Nb2MnFe2Al (Cmcm)
functional: DFT-HSE06
remark: doubtful
energy of mixing from Nb2Mn3Al and Nb2Fe3Al in the P63/mmc structure: 40.01 meV/atom